Computed values

When Y8CuSe4S3 in R-3m is calculated with r2SCAN, the average QTAIM atomic volume of Y is 15.9 Å3, the average QTAIM atomic volume of Cu is 29.9 Å3, the average QTAIM atomic volume of Se is 31.5 Å3 and the average QTAIM atomic volume of S is 27.7 Å3.
We ran r2SCAN on rhombohedral ordered NiGa₀.₇₅Al₀.₂₅ in R3 and found that its B_0 is 168 GPa.
When tetragonal Hf₂FeAl in P4/mmm is calculated with r2SCAN, the magnitude of m_s(Hf) with SOC is 0.20 Bohr magnetons and the magnitude of m_s(Fe) with SOC is 1.81 Bohr magnetons.
When monoclinic AcHCl₂ in P2₁/m is calculated with r2SCAN, the average partial charge on actinium by Bader partitioning is 2.20 e, the average partial charge on hydrogen by Bader partitioning is -0.67 e and the average partial charge on chlorine by Bader partitioning is -0.77 e.
We ran r2SCAN on triclinic W₆Mo₅Fe in P-1 and found that its magnetization M is 0.0 Bohr magnetons per atom.
We ran r2SCAN+U on tetragonal BaCeTi₂O₅ in P4/mmm and found that its calculated E_gap is 0.0 eV.
We ran r2SCAN+U on monoclinic Mg₂WMoO₆ in P2₁/c and found that its Pugh's ductility index (B/G) is 2.21, its speed of sound (longitudinal) is 6.87 km s⁻¹, its transverse sound velocity is 3.65 km s⁻¹, its average acoustic velocity is 4.08 km s⁻¹, its characteristic Debye temperature Θ is 550 K and its glass limit of κ_lat is 1.6 W m-1 K-1.
We ran r2SCAN on orthorhombic Zr₂Ga₂Al in Fdd2 and found that its electronic density of states at the Fermi level N(E_F) is 0.52 per eV per atom.